DFT results

PBEsol predicts that the (10-11) facet of Ir3Zn2 [No. 166] (7.1 Å thick film) has a mean density of states in a window of roughly ±0.2 eV centred on EF of 0.935 states/eV per atom.
r2SCAN predicts that the (001) facet of AuSn3Sb [No. 14] (5.9 Å thick film) (remark: doubtful) has a mean density of states in a window of roughly ±0.2 eV centred on EF of 0.492 states/eV per atom.
HISS predicts that the (11-20) facet of SrZnOTe [No. 186] (8.3 Å thick film) has an electron affinity (EA) of 1.91 eV.
PBEsol gives the (10-10) facet of In2Sn7 [No. 162] (9.9 Å thick film) (remark: doubtful: the cells may differ in a second way, such as a distortion that only some of them made, so their differences needn't come from the stated change) a workfunction of 3.94 eV.
HSE06 predicts that the (110) facet of Pd5CuIn4 [No. 123] (6.8 Å thick film) has a workfunction of 4.54 eV.
HSE06 predicts that Ag2HgSnSe2Te2 [No. 5] has a calculated largest energy gap near the Fermi level of 0.381 eV and a calculated gap between the highest occupied and lowest unoccupied levels of 0.381 eV.
HSE06 gives a (10-10) film of Y3PTe2 (about 11 Å thick (on the ordered crystal's own axes), with Se for the outermost Te) a calculated E_gap of 0.00 eV.
PBEsol predicts that the (110) facet of Hf2TiNi [No. 123] (8.8 Å thick film) has a workfunction of 3.97 eV.